O at the fcc Cu Σ27(115)[1-10] symmetric tilt grain boundary, 1 solute atom per 1.00 nm² / r²SCAN (remark: this method missed its lab check) / segregation energy from an interstitial site in bulk Cu (negative if bound) (most stable site): -0.80 eV